Formula  Symmetry  Case  Theory  Remark  Result
ordered Sn0.5Ge1.5C  Cm  -  mBEEF  -  N(E) within ~0.2 eV of EF 0.288 states/eV per atom
MgFe2O3  C2/m  -  r²SCAN  not the ground state  largest local spin magnetic moment μ_spin 3.493 μ_B
CaScCu2Pb2  P-3m1  -  r²SCAN  -  lowest optical phonon frequency at Γ (imaginary shown as negative) 59.88 1/cm
SrCaRu2Si2  P4mm  -  HSEsol  -  computed band gap 0.00 eV
ordered Mg0.4Cd0.2Zn0.4O  R-3m  +1.5% strain applied along the [1-100] axis  BEEF-vdW  -  E(ε) − E(0) 1.228 meV atom⁻¹; longitudinal stress in uniaxial tension (+) or compression (−) 2.604 GPa
HfSc2Cu3Al6  C2/m  -  PET-MAD-S 1.6 (machine-learned potential)  -  E_f -0.37 eV atom⁻¹
ordered InP0.625Sb0.375  Pm  -  GGA-PBEsol  -  average volume per atom 28.5 Å³ per atom
CaInCrF6  P312  constrained to the CaInVF6 lattice  SevenNet-l3i5 (machine-learned potential)  -  lowest optical phonon frequency at Γ (imaginary shown as negative) 36.60 1/cm
TaNiGe  P-6m2  -  MACE-MPA-0 (machine-learned potential)  without LO-TO splitting  highest phonon wavenumber at q = 0 (without LO–TO splitting) 292 1/cm
wurtzite Si0.5Ge0.5  -  biaxially strained by -1.2% in the (0001) plane  r²SCAN  -  average volume per atom 20.8 Å³ per atom
AlBN2  P-4m2  -  DD-RSH-CAM  -  computed band gap 5.24 eV
MgZn5Te6  P3m1  -  r2SCAN0  -  computed band gap 3.25 eV
TaIr  P4/mmm  -  GGA-PBEsol  -  ΘD (elastic) 329.8 K
ordered Sn0.5Ge0.25Si0.25  P3m1  biaxially strained by +0.75% in the (11-20) plane  mBEEF  -  N(E) within ~0.2 eV of EF 0.202 states/eV per atom; mean Fermi speed 4.240 10⁵ m/s; E(ε) − E(0) 0.937 meV atom⁻¹; ⟨σ∥⟩ (tension positive) 0.851 GPa
AuGeAs2  C2/m  -  HSE  -  E_f 0.07 eV atom⁻¹
CaMg3H4N4  P2  -  r2SCANh  -  computed band gap 3.41 eV